Compound	Case	Method	Mean distance from B to 3 N neighbours (for the defect's B) [Å]
β-silicon nitride	B substituting for Si complexed with antisite Si on the N sublattice (BSi–SiN), C1-symmetric defect with net charge +1	RPBE at r²SCAN's lattice	1.526